Task: estimate the harmonic transition-state theory on RPBE//rev-vdW-DF2 result for the dissociation of adsorbed MoOI₃ into adsorbed MoOI₂ and I on O-precovered Mo(110) (8.0 O atoms per nm²) (1.12 nm² cell) (remark: the layer rearranges into a higher form than its reference, and a lower one may exist; the barrier may be too high, as the path starts above the reactants' lowest state; the saddle has no imaginary mode on a rigid slab).
Answer: log₁₀ of the forward rate constant kf (s⁻¹) at 200 °C 5.6, log₁₀ of the forward rate constant kf (s⁻¹) at 300 °C 6.8, log₁₀ of the forward rate constant kf (s⁻¹) at 400 °C 7.7 and lg(k_rev/s⁻¹) at 300 °C, site-normalised, unit coverages 4.0

Q: What does rev-vdW-DF2 give for Li adatom on free-standing monolayer InSe?
A: The stable charge state at midgap Fermi level is 1 e.

Q: What does RPBE on rescaled r2SCAN geometries give for IrAl [#221] (remark: not checked against measurements)?
A: The bulk ballistic G/A along [011] (T = 300 K) is 0.321 ×10¹⁵ S/m².

Q: What does PBEsol on r2SCAN geometries give for an extra Mo atom in phosphosilicate glass with one P to eight Si (charge 0, mean over cells) (remark: not checked against measurements; the glass is a bond-switching model; a lower path may be missing; an electronic state is unsure; a saddle is unconfirmed)?
A: The ΔE‡ for 10 Å migration from the lowest-energy site is 3.64 eV.

Task: estimate the optB86b-vdW result for AbA-BcB-CbC-BcB-stacked 4-layer MoSe₂ (sites lettered from the bottom, anions in capitals) (remark: not checked against measurements).
Answer: electrostatic potential offset of layer 2 relative to layer 1 (averaged over each layer's atoms, layers labelled from the bottom) -41.5 mV, electrostatic potential offset of layer 3 relative to layer 2 (averaged over each layer's atoms, layers labelled from the bottom) -1.7 mV and electrostatic potential offset of layer 4 relative to layer 3 (averaged over each layer's atoms, layers labelled from the bottom) -8.9 mV

Task: estimate the B3LYP-D4/C-PCM result for the intermediate in the aqueous oxidation of the Si-Si bond of SiH(SiH3)F-SiH3 (a cluster model of silicon) by H2O2 (3 further explicit waters, etchant at 1 mol/L, multistep oxidation; at this point: adduct).
Answer: Si–Si(leaving group) distance 2.354 Å, new-bond length d(Si–O) 1.938 Å and angle between the newly bound group and the leaving group at the reaction center 92 °

Task: estimate the harmonic transition-state theory on RPBE//rev-vdW-DF2 result for RhCl(CO)* dissociation into RhCl* and CO* on O-precovered Rh(111) (7.9 O/nm²) (1.01 nm² cell) (remark: the layer rearranges into a higher form than its reference, and a lower one may exist; the barrier may be too high, as the path starts above the reactants' lowest state; the search may have missed a lower arrangement of the layer).
Answer: log₁₀ of the forward rate constant kf (s⁻¹) at 200 °C 2.0, log₁₀ of the forward rate constant kf (s⁻¹) at 300 °C 3.9, log₁₀ of the forward rate constant kf (s⁻¹) at 400 °C 5.2 and lg(k_rev/s⁻¹) at 300 °C, site-normalised, unit coverages 4.5

Task: estimate the r²SCAN result for an O atom (bonded to 1 In, 1 Ga and 1 Zn; 2.53 Å from the defect) at interstitial H (charge -1; as H on metal; nearest metals Ga at 1.6 Å, Ga at 2.5 Å, Zn at 2.8 Å, Zn at 2.9 Å and Zn at 3.4 Å) in amorphous In-Ga-Zn-O (In:Ga:Zn = 1:3:2) (remark: such values missed their lab check; a learned potential made the glass; usually not the lowest form at this charge; includes a lasting rearrangement of the glass).
Answer: ¹⁷O quadrupolar coupling constant C_Q 5.13 MHz and electric-field-gradient (EFG) asymmetry η 0.56

Task: estimate the r²SCAN result for S at an interstitial site in titanium disilicide [#70] (most stable site, S takes a site of Si and pushes that atom out, S next to 5 Ti and 4 Si, host Si displaced off the lattice sites, S taken from S2 gas) (remark: not checked against measurements).
Answer: energy of solution ΔE_sol (ZPE not included) 1.63 eV and heat of solution with zero-point correction 1.66 eV

Task: estimate the r2SCAN-D4//PBE0-D3(BJ) result for the gas-phase reaction Fe(dmap)2 + H2O → Fe(OH)(dmap) + Hdmap (dmap: 1-dimethylamino-2-propoxo) (remark: not checked against measurements; the saddle lies below the separated products; a ground state's spin is unsure; the reactants first form a complex; the barrier from the reactants' complex may be much higher).
Answer: enthalpy of activation, ΔH‡, at T = 298 K for a single step, with separated reactants as the zero of enthalpy -27.9 kJ/mol

Q: What does r²SCAN give for the H–Ge complex (Hᵢ–Ge(Ga)) in wurtzite gallium nitride [#186] (in its lowest form at each charge) (remark: the pair may not be bound; not checked against measurements)?
A: The charge-state +2 relaxation volume, Fermi level pinned to the valence band edge is 7.3 Å^3, the relaxation volume of the defect with charge +2, electron chemical potential at the CBM is 18.8 Å^3, the strain derivative of the defect formation energy, dE_f/dε, for biaxial tension in the (001) plane, q = +2, EF at the VBM is -158 meV/%, the strain derivative of the defect formation energy for uniaxial stress along [100] (tensile strain positive), charge state +2, EF at the VBM, minimum over defect orientations is -54 meV/% and the max. dE_f/dε over orientations (uniaxial stress ∥ [100], tensile ε > 0, q = +2, EF = E_VBM) is -52 meV/%.

Task: estimate the LAK on r2SCAN geometries result for an In atom (bonded to 6 O; 3.57 Å from the defect) at interstitial H (charge +1; as a hydroxyl; nearest metals Ga at 2.5 Å, Ga at 2.6 Å, Ga at 2.6 Å, In at 2.8 Å and In at 2.9 Å) in non-crystalline In-Ga oxide of metal composition In:Ga = 2:1 (remark: such values missed their lab check, which had only other elements; a learned potential made the glass; the sign means little, as η is near 1).
Answer: ¹¹⁵In NQCC (C_Q) -239 MHz

Task: estimate the CCSD(T)//ωB97X-D3(BJ) result for the electron-induced loss of a singly charged fluorine cation from gas-phase BiF₂ leaving neutral BiF and 2 free electrons (remark: not checked against measurements).
Answer: thermochemical reaction threshold ΔE(0 K) 21.11 eV

Q: What does r²SCAN give for AuTe₂Cl [#63] (r2SCAN structure, axes a < c < b) (remark: without dispersion, so weakly bound layers or chains may lie too far apart; its Fermi surface is small, so slight doping could change this greatly)?
A: The Sharvin conductance per unit area through the (001) plane is 0.0367 ×10¹⁵ S/m², the Sharvin conductance per unit area through the (100) plane is 0.0467 ×10¹⁵ S/m², the Sharvin conductance per unit area through the (010) plane is 0.00532 ×10¹⁵ S/m², the Sharvin conductance per unit area through the (110) plane is 0.0444 ×10¹⁵ S/m², the Sharvin conductance per unit area through the (101) plane is 0.0474 ×10¹⁵ S/m² and the Sharvin conductance per unit area through the (011) plane is 0.0299 ×10¹⁵ S/m².

Q: What does RPBE give for an isolated Al adatom on P6/mmm-phase Zr₄Al₃(101̄1) with Al/Zr termination (top atoms shifted to the lowest form found in the cut's own cell) (remark: not checked against measurements; uses lower magnetic states in which it wasn't relaxed)?
A: The effective energy of formation at 300 °C with respect to the bulk stoichiometric crystal is 0.88 eV.

Q: What does PBEsol at r2SCAN's lattice give for the N–Ca complex (N(O)–Ca(Hf)) in baddeleyite-type hafnia (charge +2, at a 3-fold site of O, C1 symmetry)?
A: The mean separation of the defect's nitrogen atom from 2 neighbouring oxygen atoms is 1.367 Å.

Task: estimate the PBE0-D3(BJ)//ωB97X-D3(BJ) result for the initial complex of WOCl₄ with AlH₃ on the gas-phase ligand-exchange pathway to WH(O)Cl₃ + AlH₂Cl (singlet) (remark: not checked against measurements).
Answer: 298 K enthalpy referenced to the isolated reactants -97.7 kJ/mol

Task: estimate the HSE06 on r2SCAN+rVV10 geometries result for the non-polar orthorhombic Pbcn polymorph of HfO₂ with 6.25 cat.% Sn and uncompensated vacancies on 3.12% of O sites (stress-free, one quasi-random Hf30Sn2O62 cell) (remark: not checked against measurements).
Answer: energy relative to the polar orthorhombic Pca2_1 phase 5.9 meV per formula unit

Task: estimate the r²SCAN result for the H–N complex (Hᵢ–N(O)) in IGZO [#10] (Ga and Zn ordered in rows, charge 0, on the O site with 2 Ga at 1.90 Å and 2 Zn at 1.99 to 2.34 Å) (remark: such values missed their lab check).
Answer: O 1s EB(defective) − EB(pristine) in the initial-state picture for an atom 2.4 Å from the defect centre -0.08 eV, initial-state EB(defective) − EB(pristine) for O 1s, averaged over 2 atoms 2.5 Å from the defect center -0.14 eV, O 1s EB(defective) − EB(pristine) in the initial-state picture for an atom 3.2 Å from the defect centre 0.01 eV, O 1s EB(defective) − EB(pristine) in the initial-state picture for an atom 3.3 Å from the defect centre 0.02 eV, initial-state ΔEB(O 1s) w.r.t. perfect crystal (avg. of 3 atoms at r = 3.4 Å from defect center, lower-valued of 2 site types at this r) 0.00 eV and initial-state ΔEB(O 1s) w.r.t. perfect crystal (one atom at r = 3.4 Å from defect center, higher-valued of 2 site types at this r) 0.05 eV

Task: estimate the scalar-relativistic PBE0 result for an isolated pair of neutral Ar and Br atoms (lowest electronic state found, relative to the separate atoms) (remark: not checked against measurements).
Answer: interatomic potential energy U(r) at r = 1.8 Å 6.648 eV, interatomic potential energy U(r) at r = 2 Å 3.237 eV, interatomic potential energy U(r) at r = 2.2 Å 1.519 eV, interatomic potential energy U(r) at r = 2.4 Å 0.683 eV, interatomic potential energy U(r) at r = 2.6 Å 0.292 eV and interatomic potential energy U(r) at r = 2.8 Å 0.116 eV

Q: What does r2SCAN + T-matrix and Boltzmann transport give for In on C's site in 4H-SiC [P63mc] (4H polytype, hexagonal (h) C site, charge +2, 3 unpaired electrons, no free-carrier scattering, averaged over directions) (remark: this method missed its lab check on dopants that give free carriers; the defect's scattering is probably a little low; leaves out scattering by the defect's spin or reorientation; rough, as it's largely extrapolated to long waves)?
A: The phononic thermal conductivity at room temperature with 1 × 10²¹ defects per cubic centimetre is 42.6 W m⁻¹ K⁻¹.

Task: estimate the HISS result for a-Al₂O₃/a-In₃GaZn₂O₈ interface with a nearby oxygen vacancy (2.3 Å into the amorphous In3GaZn2O8 from interface 1, at a site bonded to 2 Ga + 1 Zn) (remark: one site in one model; a metastable level in HSE06; the glass itself may hold the carrier; not converged with the cell's size; the same calculation in HSE06 missed its lab check).
Answer: (+1/0) charge transition level above the a-In₃GaZn₂O₈ VBM 2.68 eV

Task: estimate the transition-state theory on ωB97M-V//r2SCAN+rVV10 result for the etch step (*O)2(*SiH)SiF + HF(g) → (*O)2SiF2 + *SiH2 (HF breaking the Si-Si dimer bond; O inserted in two of its back bonds) on Si(100)-(2×1), with one H on each dimer atom (1.18 nm² cell) (remark: r2SCAN+rVV10 missed its lab check on barriers).
Answer: log10 of the reaction rate per free site (s⁻¹) from the gas at 1 Torr and 25 °C -21.0, log10 of the reaction rate per free site (s⁻¹) from the gas at 1 Torr and 250 °C -10.7, log10 of the reaction rate per free site (s⁻¹) from the gas at 1 Torr and 600 °C -5.2, log10 of the rate coefficient in s⁻¹ for crossing the activation barrier from the adsorbed state, 25 °C -15.7 and log10 of the rate coefficient in s⁻¹ for crossing the activation barrier from the adsorbed state, 250 °C -3.9

Q: What does PBEsol on r2SCAN geometries give for a Co-for-W substitution in tungsten carbide [#187] (rich limits set by the pure elements or spontaneous vacancies, ignoring other compounds) (remark: not checked against measurements)?
A: The heat of solution of bulk cobalt at the W-rich limit is 2.69 eV and the heat of solution of bulk cobalt at the C-rich limit is 2.20 eV.